Calculated properties

intermediate minimum on the reaction profile for W–O scission by the Cl⁻ anion in the water-solvated WO3 model cluster WO2(OH)-OWO2OH, 3 further explicit waters, etchant at 1 mol/L, a path on which the metal first binds the new group; at this point: with the bond whole and a new group other than water on the metal; ωB97M-V/SMD//B3LYP-D4; W-O Wiberg bond order (bond to the leaving group) 0.78; intrinsic atomic orbital charge on the central W 2.01 e; intrinsic atomic orbital charge on the leaving O -0.84 e; W-Cl Wiberg bond order (new bond) 0.28
intermediate minimum along the reaction coordinate for W–O scission by HF in the water-solvated WO3 model cluster WO2(OH)-OWO2OH, 4 further explicit waters, etchant at 1 mol/L, a path on which the metal first binds the new group; at this point: with the bond whole and a new group other than water on the metal; ωB97M-V/SMD//B3LYP-D4; W-O Wiberg bond order (bond to the leaving group) 0.85; intrinsic atomic orbital charge on the central W 2.10 e; intrinsic atomic orbital charge on the leaving O -0.83 e; W-F Wiberg bond order (new bond) 0.57
intermediate minimum on the reaction profile for W–O scission by the F⁻ anion in the water-solvated WO3 model cluster WO2(OH)-OWO2OH, 6 further explicit waters, etchant at 1 mol/L, a path on which the metal first binds the new group; at this point: with the bond whole and a new group other than water on the metal; ωB97M-V/SMD//B3LYP-D4; W-O Wiberg bond order (bond to the leaving group) 0.76; intrinsic atomic orbital charge on the central W 2.08 e; intrinsic atomic orbital charge on the leaving O -0.84 e; W-F Wiberg bond order (new bond) 0.32